Calculated properties

* NiTiTeO6 (#102), gap: HSE06, wavelength: 262, period: 106, width: 32, height: 158: Meep, on r²SCAN+U with the gap of HSE06 WGP ER (λ = 262 nm) 13.5 dB, wire-grid transmission for the passed polarisation at 262 nm 61 %